## HfTa3CN3 (space group Amm2)
DFT-PBEsol results
remark: without LO-TO splitting
top optical phonon: 720 cm-1